- anti-CdI2-type Ti2O (P-3m1), (10-10) surface, 12.9 Å film: GGA-PBE surface energy σ 2.6 J/m²
- SnWTe3Se (#12): PET-OMAD-S (machine-learned potential) (remark: doubtful: it relaxed to a cell whose proportions differ from the given one's by over 8%) v_t (polycrystal) 1.245 km/s, θ_D from the mean sound velocity 132.0 K
- AlGaInScO6 (#146): r²SCAN (remark: doubtful: it includes the strain energy of another functional's geometry) ΔH_mix relative to In2GaAlO6 (R3) and Sc2GaAlO6 (R3) 1.136 meV per atom
- NaH(001) (#225), 16.8-Å-thick slab: WC conduction band minimum below the vacuum level 0.9 eV
- ordered PbSe0.8Te0.2(110) (#12), 8.2-Å-thick slab: r²SCAN IP 4.8 eV
- MgZnO2, (001) film, about 9 Å thick ({100} on the underlying cubic axes): GGA-PBE a-axis length 4.283 Å, b lattice parameter 4.283 Å, mean nearest-neighbour (NN) spacing 2.122 Å, out-of-plane distance between the outermost atoms 6.598 Å
- GeC3 (Imm2), (100) surface, 7.1 Å film: GGA-PBEsol surface energy σ 0.5 J/m²
- Al2MnTe4 (#42): GGA-PBEsol maximum local spin moment 4.099 μB